Computed values

| crystal | symmetry | system | method | remark | result |
|---|---|---|---|---|---|
| titanium nitride | Fm-3m | freestanding 2.96 nm thick membrane with (100) surface orientation, made, 14 monolayers | r²SCAN | this method missed its lab check on elements' work functions | work function 2.79 eV |
| (Mg, Sb) co-doped anatase TiO2 (1 Mg_Ti + 2 Sb_Ti in 8 f.u.) | - | lowest-energy configuration found, zero stress, space group P2 | r2SCAN+rVV10 | not checked against measurements | mean bond length of Ti 1.944 Å; shortest bond of Ti 1.850 Å; effective coordination number of Ti 5.7; largest displacement of Ti from its ideal site 0.09 Å; mean bond length of Sb 1.971 Å; shortest bond of Sb 1.943 Å |
| bare α-Al2O3(0001) | - | F atom (bonded to Al of the surface; 2.3 Å above the adsorbate-free surface's top heavy atom) of reacted WF6 (split into F4W (on Al and O) and 2 × F (on Al)), coverage 0.73 per nm² | r2SCAN ΔSCF on r2SCAN+rVV10 geometries | its lab check passed, but had no case like this; other products may be lower | core-level F 1s binding energy (from the vacuum level of the adsorbate-free surface, calibrated to one measured line) 689.37 eV |
| fluorine-on-oxygen substitutional defect in InGaZnO4 (amorphous, low density, 5.53 g/cm³) | - | O site, original bond lengths 1.86 Å (Ga), 1.96 Å (Zn), 2.11 Å (In) | r²SCAN | a learned potential made the glass; not checked against measurements; one site in one model | reaction energy of filling the O vacancy (negative if favourable) (from ½F2, charge 0 when empty and +1 when filled, Fermi level at the conduction band minimum) -4.69 eV; reaction energy of filling the O vacancy (negative if favourable) (from ½F2, charge +2 when empty and +1 when filled, Fermi level at the conduction band minimum) -4.46 eV |
| slab model of the orthorhombic Pca21 Hf0.5Zr0.5O2 (011) surface (free-standing, 8 cation layers) | - | polar direction c, Hf/Zr/Hf/Zr plane sequence, per 37 Å² cell the positive face gains 1 Cl⁻ and the negative face an equal number of H⁺ | HSE06 on r2SCAN+rVV10 geometries | this method missed its lab check; sensitive to the arrangement of H; the k-mesh can miss a band edge | ionisation energy (from the bulk band edge, polarization's positive face) 9.62 eV; ionisation energy (from the bulk band edge, polarization's negative face) 6.79 eV |
| B–O bond cleavage in adsorbed BO, leaving B* and O*, on Al3Ta(110) with Al termination | - | - | harmonic transition-state theory on r2SCAN+rVV10//rev-vdW-DF2 | the same calculation in rev-vdW-DF2 missed its lab check on barriers | log10 of the forward rate constant in s⁻¹ (200 °C) -4.2; log10 of the forward rate constant in s⁻¹ (300 °C) -1.3; log10 of the forward rate constant in s⁻¹ (400 °C) 0.7; log10 of the backward rate constant in s⁻¹ (300 °C, per site at unit coverages) 5.9 |
| amorphous In-Ga-Zn oxide (In:Ga:Zn = 1:1:4) | - | O atom (bonded to 4 Zn; 3.46 Å from the defect) at an O vacancy (charge +2; the missing O was bonded to 4 Zn; nearest metals Zn at 2.0 Å, Zn at 2.1 Å, Zn at 2.2 Å, Zn at 2.8 Å and Zn at 3.3 Å) | r²SCAN | not checked against measurements; a learned potential made the glass; without the cell's charged background, about 0.2 eV higher per unit of positive charge; with the core hole its sign may differ | initial-state O 1s binding-energy shift (relative to its element's mean in the defect-free film) -0.44 eV; initial-state O 1s binding-energy shift (relative to the same atom without the defect) -0.40 eV |
| clean tungsten (110) surface | - | reaction MoCl5 → MoCl4* + Cl* at a full inhibitor layer of butylamine (bound by BuNH2 → C4H10N* + ½ H2; 6.1 per nm²), less one molecule per cell,, simulation cell cross-section 1.48 nm² | r2SCAN+rVV10 | other bonds change too; the inhibitors move aside, over an unknown barrier | reacting Mo-Cl distance at the transition state 3.31 Å; reacting Mo-W distance at the transition state 2.66 Å; reacting Cl-W distance at the transition state 2.45 Å |
| cubic Y2O3 | Ia-3 | vacancy of Y, charge -2, spin 1/2, on the Y site with 6 O at a mean 2.28 Å, about C1 symmetry, nucleus: O with 3 Y at 2.15 to 2.20 Å, 3.2 Å from the atom with the most spin | r2SCAN on HSE06 geometries | this charge is never the stable one; in a test radical the isotropic part was over 25% off the all-electron value | isotropic ¹⁷O hyperfine coupling a -5.92 MHz; axial ¹⁷O hyperfine coupling b (A∥ = a + 2b) -6.75 MHz |
| FE KNbO3 (tetragonal, P4mm, (001) orientation) between the Ir-terminated faces of two IrAl(001) electrodes shorted together | - | t_FE = 17 cation layers, NbO2-terminated, IrAl (CsCl type) strained to the FE lattice, sharp interfaces, single domain, layer index starting at the interface at the tail of P | r2SCAN+rVV10 | not checked against measurements; the electrode is strained by up to 6.1% | mean cation Bader charge in cation plane 7 2.86 e; mean cation Bader charge in cation plane 8 0.83 e; mean cation Bader charge in cation plane 9 2.86 e; mean cation Bader charge in cation plane 10 0.83 e; mean cation Bader charge in cation plane 11 2.86 e; mean cation Bader charge in cation plane 12 0.83 e |
| gaseous Hf(SiH3)4⁺ | - | doublet, rearranged, cation of: tetrakis(silyl)hafnium | ωB97X-D3(BJ) | - | zero-point energy 2.689 eV |
| V_O defect in the interface region of Si4O5N2 on Si(001) | - | a-Si4O5N2, 4.8 Å from interface 2, 2-Si-bonded site, E_F at Si VBM, chemical potential from the O2 molecule | HSE | one site in one model; probably a metastable form; not checked against measurements | formation energy (charge +1) 7.16 eV |